First-principles data

We ran DFT (PBEsol) on the clean Ti-terminated TiN(111) surface with an adsorbed Fe_6 cluster (lowest heaped or upright form) (remark: the slab's magnetism may be an artefact) and found that its shortest Fe-Fe distance in the cluster is 2.23 Å, its shortest bond length to surface Ti is 2.44 Å, its sum of the Bader charges of the cluster atoms is -2.65 e, its net spin magnetisation of the cluster by Hirshfeld partitioning is 15.0 μB and its cluster/support interaction energy with the isolated cluster kept at its adsorbed geometry (positive for attraction) is 14.12 eV.
When a 6-atom Fe cluster on bare monoclinic HfO2(-111) (lowest heaped or upright form) is calculated with r²SCAN+rVV10, the shortest Fe-Fe distance in the cluster is 2.30 Å, the shortest bond length to surface O is 1.91 Å, the sum of the Bader charges of the cluster atoms is 0.82 e, the net spin magnetisation of the cluster by Hirshfeld partitioning is 18.3 μB and the cluster/support interaction energy with the isolated cluster kept at its adsorbed geometry (positive for attraction) is 7.38 eV.